Simulation summary

With ωB97M-V/C-PCM//B3LYP-D4, we obtain for the aqueous cleavage of the Si-O bond of Si(OH)3-OSi(OH)3 (a cluster model of SiO2) by acid hydrolysis with H3O⁺ (4 further explicit waters, etchant at 1 mol/L, associative path) (remark: this method missed its lab check; in ωB97M-V/SMD it lies below a neighboring minimum, so is no barrier from that side; probably too high, as the hydronium must stay beside the bond) a Gibbs free energy of the second transition state (H transfer) relative to the separated reactants at 25 °C of 71.4 kJ/mol.

With LC-ωPBE-D3(BJ)/SMD//B3LYP-D4, we obtain for the H3PO4-aided reaction of Si(NHSiH3)(NH2)2-NH2 (SiN cluster model) with liquid water to break the Si-N bond (3 further explicit waters, etchant at 1 mol/L, associative path) (remark: this method missed its lab check; in ωB97M-V/SMD it lies below a neighboring minimum, so is no barrier from that side) a ΔG(separated reactants → TS2) at 25 °C with 2 H transfers in TS2 of -32.4 kJ/mol.

Calculations on the aqueous oxidation of the Si-Si bond of SiF-Si at a corner of a ten-atom cage cut from silicon and capped with H, as on a (111) face (a cluster model of silicon) by HO2⁻ (3 further explicit waters, etchant at 1 mol/L, multistep oxidation) with LC-ωPBE-D3(BJ)/SMD//B3LYP-D4 (remark: this method missed its lab check; no saddle was found, so a constrained structure stands in for it) yield a free energy of the Si–Si cleavage transition state TS2 at 25 °C relative to the reactants at infinite separation of 34.3 kJ/mol.

Calculations on the aqueous cleavage of the Si-N bond of Si(NH2)2F-NHSiH3 (a cluster model of silicon nitride) by HF with H3PO4 (3 further explicit waters, etchant at 1 mol/L, its parts already together, associative path) with r2SCAN-D4/SMD//B3LYP-D4 (remark: this method missed its lab check; in ωB97M-V/SMD it lies below a neighboring minimum, so is no barrier from that side) yield a Gibbs free energy of the second transition state (H transfer) relative to the separated reactants at 25 °C of -67.9 kJ/mol.

With LC-ωPBE-D3(BJ)/SMD//B3LYP-D4, we obtain for the aqueous cleavage of the Si-N bond of Si(NHSiH3)2F-NHSiH3 (a cluster model of silicon nitride) by water (helped by NH4⁺) (3 further explicit waters, etchant at 1 mol/L, associative path) (remark: this method missed its lab check; in ωB97M-V/SMD it lies below a neighboring minimum, so is no barrier from that side) a Gibbs free energy of the second transition state (H transfer) relative to the separated reactants at 25 °C of 65.9 kJ/mol and a G(TS3, 2 H transfers) − ΣG(isolated reactants) at 25 °C of 58.1 kJ/mol.

With LC-ωPBE-D3(BJ)/SMD//B3LYP-D4, we obtain for the aqueous cleavage of the Ge-O bond of GeH2(SiH3)-OH (a cluster model of SiGe) by HCl (3 further explicit waters, etchant at 1 mol/L, its parts already together, associative path) (remark: this method missed its lab check; no saddle was found, so a constrained structure stands in for it; in ωB97M-V/SMD it lies below a neighboring minimum, so is no barrier from that side) a Gibbs free energy of TS2 (Ge–O bond cleavage) relative to the separated reactants at 25 °C of -6.9 kJ/mol.

Calculations on the reaction in water in which HF, acting with acetic acid, cleaves the Si–O bond of a Si(OH)3-OSiH3 cluster used to model SiO2 (3 further explicit waters, etchant at 1 mol/L, its parts already together, associative path) with PBE0-D3(BJ)/SMD//B3LYP-D4 (remark: this method missed its lab check; in ωB97M-V/SMD it lies below a neighboring minimum, so is no barrier from that side) yield a Gibbs free energy of the second transition state (H transfer) relative to the separated reactants at 25 °C of 29.0 kJ/mol and a ΔG(isolated reactants → Si–O cleavage TS4) at 25 °C of 47.1 kJ/mol.

With ωB97M-V/C-PCM//B3LYP-D4, we obtain for the aqueous cleavage of the Si-N bond of Si(NHSiH3)2(OH)-NHSiH3 (a cluster model of silicon nitride) by F⁻ (3 further explicit waters, etchant at 1 mol/L, associative path) (remark: this method missed its lab check; in ωB97M-V/SMD it lies below a neighboring minimum, so is no barrier from that side) a Gibbs free energy of the second transition state (H transfer) relative to the separated reactants at 25 °C of 58.4 kJ/mol and a ΔG(isolated reactants → TS3) at 25 °C with Si-N bond breaking and H transfer in TS3 of 63.5 kJ/mol.

Calculations on the aqueous cleavage of the Si-N bond of Si(NH2)3-NHSiH3 (a cluster model of silicon nitride) by water (helped by H2SO4) (3 further explicit waters, etchant at 1 mol/L, its parts already together, associative path) with LC-ωPBE-D3(BJ)/SMD//B3LYP-D4 (remark: this method missed its lab check; in ωB97M-V/SMD it lies below a neighboring minimum, so is no barrier from that side) yield a Gibbs free energy of the second transition state (H transfer) relative to the separated reactants at 25 °C of -75.2 kJ/mol and a Gibbs energy of the hydrogen-transfer transition state TS5 referenced to infinitely separated reactants at 25 °C of -120.2 kJ/mol.

With PBE0-D3(BJ)/SMD//B3LYP-D4, we obtain for Si–H bond cleavage in SiHF2-H by HF2⁻ in aqueous solution (3 further explicit waters, etchant at 1 mol/L, associative path) (remark: this method missed its lab check; in ωB97M-V/SMD it lies below a neighboring minimum, so is no barrier from that side) a ΔG(TS2, Si–F formation + H transfer) vs. separated reactants at 25 °C of 22.8 kJ/mol.

With ωB97M-V/SMD//B3LYP-D4, we obtain for the aqueous cleavage of the Si-As bond of Si(OH)3-AsH2 (a cluster model of arsenic-doped silicon) by OH⁻ (3 further explicit waters, etchant at 1 mol/L, associative path) (remark: this method missed its lab check; in ωB97M-V/SMD it lies below a neighboring minimum, so is no barrier from that side) a Gibbs free energy of TS2 (Si–As bond cleavage) relative to the separated reactants at 25 °C of -3.3 kJ/mol.

With ωB97M-V/C-PCM//B3LYP-D4, we obtain for the aqueous cleavage of the Si-B bond of SiH2(OH)-BH3⁻ (a cluster model of boron-doped silicon) by HF (3 further explicit waters, etchant at 1 mol/L, direct path with no adduct) (remark: this method missed its lab check; no saddle was found, so a constrained structure stands in for it) a Gibbs energy of the second transition state relative to the separated reactants (Si-F forms and Si-B breaks, 25 °C) of 42.5 kJ/mol.

Calculations on Si–O bond cleavage in Si(OH)3-OSiH3 (a cluster model of SiO2) by HF in aqueous solution (4 further explicit waters, etchant at 1 mol/L, associative path) with LC-ωPBE-D3(BJ)/SMD//B3LYP-D4 (remark: this method missed its lab check; in ωB97M-V/SMD it lies below a neighboring minimum, so is no barrier from that side) yield a Gibbs free energy of the second transition state (H transfer) relative to the separated reactants at 25 °C of 43.2 kJ/mol and a ΔG(TS3, Si–O cleavage) vs. separated reactants at 25 °C of 46.3 kJ/mol.

Calculations on acid hydrolysis of the In–Sb bond in the InSb cluster model InCl2(H2O)-SbH2 by aqueous H3O⁺ (3 further explicit waters, etchant at 1 mol/L, hydrolysis) with ωB97M-V/C-PCM//B3LYP-D4 (remark: this method missed its lab check; no saddle was found, so a constrained structure stands in for it; includes the metal's uptake of water; the metal may hold too few waters) yield a Gibbs free energy of TS2 (In–Sb bond cleavage) relative to the separated reactants at 25 °C of 65.1 kJ/mol.

With ωB97M-V/SMD//B3LYP-D4, we obtain for the reaction in water in which H2O2 oxidizes the Si–C bond of Si(OSiH3)3-CH3 (a molecular model of an organosilicate low-k material) (3 further explicit waters, etchant at 1 mol/L, multistep oxidation) (remark: this method missed its lab check; probably too high, as this functional overestimates saddles with a long O-O bond) a Gibbs energy of the second transition state relative to the separated reactants (C-O forms, Si-C breaks and O-O breaks, 25 °C) of 177.3 kJ/mol.

With ωB97M-V/SMD//B3LYP-D4, we obtain for neutral Ga–As bond hydrolysis in Ga(OH)2(H2O)–AsH2 (GaAs cluster model) in water (4 further explicit waters, in pure water, hydrolysis) (remark: this method missed its lab check; in ωB97M-V/SMD it lies below a neighboring minimum, so is no barrier from that side; includes the metal's uptake of water; the metal may hold too few waters) a Gibbs free energy of TS2 (Ga–As bond cleavage) relative to the separated reactants at 25 °C of 21.6 kJ/mol.

With r2SCAN-D4/SMD//B3LYP-D4, we obtain for the aqueous cleavage of the Si-Si bond of Si(OH)-Si at a corner of a ten-atom cage cut from silicon and capped with H, as on a (111) face (a cluster model of silicon) by water (3 further explicit waters, in pure water, associative path) (remark: this method missed its lab check; in ωB97M-V/SMD it lies below a neighboring minimum, so is no barrier from that side; the vibrations don't confirm a saddle) a free energy of the Si–Si cleavage transition state TS2 at 25 °C relative to the reactants at infinite separation of 96.9 kJ/mol.

Calculations on the H2SO4-aided reaction of Si(NH2)2(OH)-NHSiH3 (SiN cluster model) with liquid water to break the Si-N bond (3 further explicit waters, etchant at 1 mol/L, its parts already together, associative path) with LC-ωPBE-D3(BJ)/SMD//B3LYP-D4 (remark: this method missed its lab check; in ωB97M-V/SMD it lies below a neighboring minimum, so is no barrier from that side) yield a Gibbs free energy of the second transition state (H transfer) relative to the separated reactants at 25 °C of -68.5 kJ/mol and a ΔG_TS4 relative to the sum of the isolated reactants (H transfer, T = 25 °C) of -65.9 kJ/mol.

With LC-ωPBE-D3(BJ)/SMD//B3LYP-D4, we obtain for the aqueous cleavage of the Si-O bond of Si(CH3)-O at a corner of the cage Si4O6, whose other corners bear H (a cluster model of a low-k organosilicate) by HF (3 further explicit waters, etchant at 1 mol/L, associative path) (remark: this method missed its lab check; in ωB97M-V/SMD it lies below a neighboring minimum, so is no barrier from that side) a free energy at 25 °C of the transition state TS2 for Si–O cleavage with 2-fold H transfer relative to the reactants at infinite separation of 48.5 kJ/mol.

Calculations on Si–Ge bond cleavage in Si(GeH3)(OH)2-GeH3 (a cluster model of SiGe) by NH3 in aqueous solution (3 further explicit waters, etchant at 1 mol/L, associative path) with ωB97M-V/C-PCM//B3LYP-D4 (remark: this method missed its lab check; in ωB97M-V/SMD it lies below a neighboring minimum, so is no barrier from that side; the vibrations don't confirm a saddle) yield a Gibbs free energy of TS2 (Si–Ge bond cleavage) relative to the separated reactants at 25 °C of 71.0 kJ/mol.

With LC-ωPBE-D3(BJ)/SMD//B3LYP-D4, we obtain for B-O bond cleavage in B(OH)F-OSi(OH)3 (a borosilicate glass cluster model) by F⁻ in aqueous solution (3 further explicit waters, etchant at 1 mol/L, associative path) (remark: this method missed its lab check; no saddle was found, so a constrained structure stands in for it) a Gibbs free energy of TS2 (B–O bond cleavage) relative to the separated reactants at 25 °C of 70.9 kJ/mol.

Calculations on the aqueous cleavage of the Si-O bond of SiF3-OSi(OH)3 (a cluster model of SiO2) by water (helped by F⁻) (3 further explicit waters, etchant at 1 mol/L, associative path) with ωB97M-V/C-PCM//B3LYP-D4 (remark: this method missed its lab check; the vibrations don't confirm a saddle) yield a ΔG‡ of the second TS (Si–O scission with H transfer, 25 °C) measured from the separated reactants of 12.3 kJ/mol.

With r2SCAN-D4/SMD//B3LYP-D4, we obtain for Si–N bond cleavage by OH⁻ at Si(OH)2-NH in the Si(OH)2NH(SiH2NH)3 ring (silicon nitride cluster model) in aqueous solution (3 further explicit waters, etchant at 1 mol/L, associative path) (remark: this method missed its lab check; in ωB97M-V/SMD it lies below a neighboring minimum, so is no barrier from that side) a Gibbs free energy of the second transition state (H transfer) relative to the separated reactants at 25 °C of 44.0 kJ/mol and a Gibbs free energy of the third transition state (Si–N cleavage with 2 H transfers) relative to the separated reactants at 25 °C of 45.4 kJ/mol.

Calculations on water-induced Si–Si bond scission in the SiH2(OH)-SiF3 cluster model of silicon in aqueous solution (3 further explicit waters, in pure water, associative path) with LC-ωPBE-D3(BJ)/SMD//B3LYP-D4 (remark: this method missed its lab check; in ωB97M-V/SMD it lies below a neighboring minimum, so is no barrier from that side) yield a Gibbs free energy of the second transition state (H transfer) relative to the separated reactants at 25 °C of 45.5 kJ/mol, a Gibbs energy of the third transition state relative to the separated reactants (Si-Si breaks, 25 °C) of 61.7 kJ/mol and a ΔG‡ of TS4 measured from the separated reactants at 25 °C (step with 2 H transfers) of 34.9 kJ/mol.

Calculations on the cleavage of the Si–Si bond in the Si cluster model SiH2(OH)-SiH(SiH3)2 by aqueous F⁻ (3 further explicit waters, etchant at 1 mol/L, associative path) with DLPNO-CCSD(T)/CBS//B3LYP-D4 plus ωB97M-V/SMD solvation (remark: this method missed its lab check; in ωB97M-V/SMD it lies below a neighboring minimum, so is no barrier from that side) yield a free energy of the Si–Si cleavage transition state TS2 at 25 °C relative to the reactants at infinite separation of 37.9 kJ/mol.

With LC-ωPBE-D3(BJ)/SMD//B3LYP-D4, we obtain for the aqueous cleavage of the B-O bond of B(OH)2-OPO(OH)2 (a cluster model of borophosphosilicate glass) by OH⁻ (3 further explicit waters, etchant at 1 mol/L, associative path) (remark: this method missed its lab check; in ωB97M-V/SMD it lies below a neighboring minimum, so is no barrier from that side) a Gibbs free energy of the second transition state (H transfer) relative to the separated reactants at 25 °C of -76.3 kJ/mol.

Calculations on the aqueous cleavage of the Sn-O bond of Sn(OH)3-OSn(OH)3 (a cluster model of SnO2) by H2SO4 (3 further explicit waters, etchant at 1 mol/L, its parts already together, a path on which the metal first binds the new group) with PBE0-D3(BJ)/SMD//B3LYP-D4 (remark: this method missed its lab check; in ωB97M-V/SMD it lies below a neighboring minimum, so is no barrier from that side; includes the metal's uptake of water; the metal may hold too few waters; forms with a further bridge, which can be much lower, were left out) yield a Gibbs free energy of the second transition state (H transfer) relative to the separated reactants at 25 °C of -81.4 kJ/mol.

With LC-ωPBE-D3(BJ)/SMD//B3LYP-D4, we obtain for the aqueous cleavage of the Si-N bond of SiF3-NHSiH3 (a cluster model of silicon nitride) by two HF (3 further explicit waters, etchant at 1 mol/L, its parts already together, associative path) (remark: this method missed its lab check; in ωB97M-V/SMD it lies below a neighboring minimum, so is no barrier from that side) a Gibbs free energy of the second transition state (H transfer) relative to the separated reactants at 25 °C of 6.1 kJ/mol.

With ωB97M-V/SMD//B3LYP-D4, we obtain for H3PO4 attack on cyclic Si(OH)2O(SiH2O) (a molecular model of strained SiO2) in aqueous solution with cleavage of the Si–O bond at Si(OH)2-O (3 further explicit waters, etchant at 1 mol/L, associative path) (remark: this method missed its lab check; in ωB97M-V/SMD it lies below a neighboring minimum, so is no barrier from that side; a structure keeps a stray imaginary mode) a Gibbs free energy of the second transition state (H transfer) relative to the separated reactants at 25 °C of 9.0 kJ/mol.

With ωB97M-V/SMD//B3LYP-D4, we obtain for the aqueous cleavage of the Si-O bond of Si(OH)2-O in the ring Si(OH)2O(SiH2O) (a cluster model of strained SiO2) by water (helped by H3PO4) (3 further explicit waters, etchant at 1 mol/L, associative path) (remark: this method missed its lab check; in ωB97M-V/SMD it lies below a neighboring minimum, so is no barrier from that side) a free energy at 25 °C of the transition state TS2 for Si–O cleavage with 3-fold H transfer relative to the reactants at infinite separation of 19.7 kJ/mol.

Calculations on the aqueous scission of the germanium–oxygen bond in Ge(OH)3-OGe(OH)3 (a molecular model for GeO2) by HF in the presence of H3O⁺ (3 further explicit waters, etchant at 1 mol/L, its parts already together, associative path) with ωB97M-V/SMD//B3LYP-D4 (remark: this method missed its lab check; in ωB97M-V/SMD it lies below a neighboring minimum, so is no barrier from that side) yield a Gibbs free energy of the second transition state (H transfer) relative to the separated reactants at 25 °C of 15.4 kJ/mol.

With PBE0-D3(BJ)/SMD//B3LYP-D4, we obtain for the aqueous cleavage of the In-As bond of InCl2(H2O)-AsH2 (a cluster model of InAs) by acid hydrolysis with H3O⁺ (3 further explicit waters, etchant at 1 mol/L, hydrolysis) (remark: this method missed its lab check; the vibrations don't confirm a saddle; includes the metal's uptake of water; the metal may hold too few waters) a Gibbs free energy of TS2 (In–As bond cleavage) relative to the separated reactants at 25 °C of 53.4 kJ/mol.